DFT results

Compound; Space group; Theory; Formation energy [eV per atom]
Ti-Cr-In compound TiCr₅In₂; P-4m2; r2SCAN meta-GGA; 0.5